Simulation summary

## Al₁₂Pt₃Co (No. 123), (001)-plane biaxial strain: -1.5%
GGA-PBEsol results
cell volume per atom: 14.1 Å³/atom

## SnCuAu₂ (No. 225), at 4 GPa
rev-vdW-DF2 results
cell volume per atom: 17.8 Å³/atom